Calculated properties

We ran r²SCAN+rVV10 on a free-standing (001) film of 6 cation layers cut from polar orthorhombic (Pca21) ZrO2 (polar axis c, 1×2 cell, with 3 × (F⁻ added on the positive face and O replaced by F on the negative face) per 53 Å² cell) (remark: not checked against measurements; the k-mesh can miss a band edge) and found that its bulk-referenced electron affinity (positive polarization face) is 3.14 eV and its E_vac − E_CBM(bulk) at the negative polar face is 3.44 eV.
We ran one-shot HSE06 on r²SCAN+rVV10 orbitals and geometries on a freestanding (111)-oriented HfO2 thin film 5 cation layers thick, cut from the ferroelectric orthorhombic Pca2_1 phase (polar axis c, with 1 × (O²⁻ added on the positive face and O²⁻ taken off on the negative face) per 45 Å² cell) (remark: not checked against measurements; the k-mesh can miss a band edge) and found that its bulk-referenced electron affinity (positive polarization face) is 1.38 eV and its E_vac − E_CBM(bulk) at the negative polar face is 0.53 eV.
We ran one-shot HSE06 on r²SCAN+rVV10 orbitals and geometries on a free-standing (111) film of 5 cation layers cut from non-polar orthorhombic (Pbcn) Hf0.5Zr0.5O2 (indexed on a 4.9 × 5.7 × 5.2 Å cell, Hf and Zr in alternate planes, at +1.5% biaxial strain, bare) (remark: not checked against measurements; the k-mesh can miss a band edge) and found that its bulk-based electron affinity of the surface with the higher vacuum level is 2.21 eV and its electron affinity from the bulk CBM at the surface with the lower vacuum level is 2.10 eV.